Calculated properties

Calculations on the (110) surface of Heusler NbCo2Al [Fm-3m] (4.2 Å film) with HSE12s yield a net magnetization of 0.50 μ_B/atom.
Calculations on orthorhombic Ti3Si [Cmcm, no. 63] with mBEEF (remark: doubtful: the cell's symmetry or starting geometry may have kept it from a lower structure) yield a mean density of states in a window of roughly ±0.4 eV centred on EF of 0.941 states/eV per atom.
With HSE, we obtain for monoclinic Sn2Ge3C [Cm, no. 8] a mean density of states in a window of roughly ±0.4 eV centred on EF of 0.112 states/eV per atom.
Calculations on a sheet of TaSnS4 [C2/m] (1 layer) with r2SCAN+D3(BJ) (remark: doubtful) yield a work function of 5.61 eV.